First-principles data

compound; functional; smallest bond length between C of the adsorbate and Mo of the surface [Å]; longest intra-adsorbate C-H bond length [Å]; maximum C–C bond distance in the adsorbate [Å]
CHCCCH on Mo(321); rev-vdW-DF2; 2.15; 1.10; 1.43